{"formula": "RhInBi", "sg": "F-43m", "case": "(110) surface, 11.4 Å film", "xc": "r²SCAN", "work function φ [eV]": 4.3}
{"formula": "Al2GaCuIr2Ti3 (010)", "sg": "No. 38", "case": "12.4 Å thick", "xc": "PBEsol", "work function φ [eV]": 4.4}
{"formula": "TlSbO4 (100)", "sg": "No. 65", "case": "10.3 Å thick", "xc": "r²SCAN", "work function φ [eV]": 7.1}
{"formula": "SnAu9 (010)", "sg": "No. 12", "case": "8.3 Å thick", "xc": "PBEsol", "work function φ [eV]": 5.0}
{"formula": "Ga2NiRhLa (100)", "sg": "No. 129", "case": "4.3 Å thick", "xc": "PBEsol", "work function φ [eV]": 2.8}
{"formula": "FeNi3 (110)", "sg": "No. 123", "case": "3.5 Å thick", "xc": "HSE06", "remark": "doubtful", "work function φ [eV]": 4.4}
{"formula": "In2Pd (111)", "sg": "No. 225", "case": "18.3 Å thick", "xc": "r²SCAN", "work function φ [eV]": 4.1}
{"formula": "Al2Co3Mo (101)", "sg": "No. 123", "case": "5.2 Å thick", "xc": "BLYP", "work function φ [eV]": 3.5}
{"formula": "Ba2PtGa", "sg": "R3m", "case": "(11-20) surface, 4.5 Å film", "xc": "PBEsol", "work function φ [eV]": 2.5}
{"formula": "TiZrGeSi3 (100)", "sg": "No. 5", "case": "8.7 Å thick", "xc": "r²SCAN", "work function φ [eV]": 4.1}
{"formula": "Nb4SiBi2", "case": "(100) thin film, film thickness ~10 Å, plane indexed on the ordered lattice, Ti replacing the outermost Nb atoms", "xc": "PBEsol", "work function φ [eV]": 4.3}
{"formula": "Cu3Pt (100)", "sg": "No. 139", "case": "5.6 Å thick", "xc": "r2SCAN+D3(BJ)+SOC", "work function φ [eV]": 4.9}